According to rev-vdW-DF2, Al5BN6 [P-62m] (remark: doubtful: the cell and its end members may not have kept one structure) has an energy of mixing from BN and AlN in the P-6m2 structure of 131.3 meV/atom.